Calculated properties

When trigonal AsHgSb (P3m1) (+2% biaxial strain in the (0001) plane) is calculated with MS2 (remark: doubtful), the strain energy per atom is 0.558 meV/atom.